Computed values

Crystal & Symmetry & Theory & Remark & Formation energy from the elements [eV per atom] \\
\hline
MgY$_{2}$O$_{4}$ & Imma & r2SCAN & - & -3.47 \\
LaIrGe & I41md & PET-OMat-S (machine-learned potential) & - & -0.83 \\
Zn4Al & Cmmm & r2SCAN+D4+SOC & - & 0.10 \\
SrNbNO$_{2}$ & I4cm & HSE06 & - & -2.36 \\
SrCaSn & F-43m & OFR2 & - & -0.68 \\
BaPtZn & P6$_{3}$/mmc & r2SCAN & - & -0.73 \\
CsInSe & Cmcm & LDA & doubtful: it includes the strain energy of another functional's geometry & -0.82 \\
Mg$_{2}$CdZnSe$_{4}$ & P-4m2 & MACE-MPA-0 (machine-learned potential) & - & -0.96 \\
Ti$_{3}$Mo$_{2}$Ge$_{3}$C$_{8}$ & P3m1 & BEEF-vdW & - & 0.27 \\
MgFe$_{2}$O$_{3}$ & Immm & r2SCAN+rVV10 & doubtful: the run may have ended in a false, metastable or unconverged electronic or spin state & -1.84 \\
HfNbVN$_{3}$ & P312 & r2SCAN+rVV10 & - & -1.35 \\
CsBrCl2 & R-3m & PET-MAD-S 1.6 (machine-learned potential) & - & -1.33 \\